{"formula": "InSn5Ge6Si4", "sg": "P1, No. 1", "case": "close pair", "xc": "DFT (PBEsol)", "remark": "doubtful: the reference from which the result counts may be unsound", "defect pairing energy (negative when pairing is favourable) [eV]": 0.153}
{"formula": "Ti3CN2(1 0 0) surface", "sg": "P4/nmm, No. 129", "case": "4.5 Å film", "xc": "DFT (PBEsol)", "E_surf [J m⁻²]": 3.5}